Simulation summary

Crystal	Symmetry	Case	Method	Remark	Enthalpy of formation [eV/atom]
ZnNb<sub>2</sub>Se<sub>6</sub>	P4<sub>2</sub>/mnm	-	SevenNet-0 (machine-learned potential)	-	-0.51
CaV<sub>4</sub>O<sub>8</sub>	R-3m	-	vdW-DF	doubtful: it includes the strain energy of another functional's geometry	-2.61
AlNO<sub>4</sub>	P3<sub>2</sub>21	-	PBEsol	-	-1.12
HfPtSe<sub>4</sub>	P2/m	-	rVV10	-	-0.73
Fe<sub>2</sub>Ni	Fd-3m	-	r2SCAN	-	0.23
Ga2B2N3As	Pmm2	-	PBE+D3(BJ)	-	-0.27
Mo<sub>3</sub>Cr<sub>3</sub>Ge<sub>2</sub>	R32	-	PBEsol	-	-0.14
Nb<sub>2</sub>Si<sub>3</sub>C<sub>5</sub>	R3m	-	MACE-MPA-0 (machine-learned potential)	-	-0.08
cubic lead hafnate	-	starting symmetry: Pmmm	LDA	-	-2.79
Zr2CoCuSn2	P3m1	-	PBEsol	-	-0.53
RuWO<sub>5</sub>	Amm2	-	LDA	doubtful: it includes the strain energy of another functional's geometry	-1.91
KMgNdHg	F-43m	-	PBEsol	-	0.04
Ru2Ni3Si10	I4/mmm	-	PET-OMat-S (machine-learned potential)	-	-0.35
Fe<sub>7</sub>Co	Cmmm	-	PBE	doubtful: it includes the strain energy of another functional's geometry	0.00
Co<sub>2</sub>HfGa<sub>2</sub>	I4/mmm	-	PBE	-	-0.25
In<sub>2</sub>Al<sub>2</sub>GaN<sub>5</sub>	C2	-	PET-OMat-S (machine-learned potential)	-	-0.64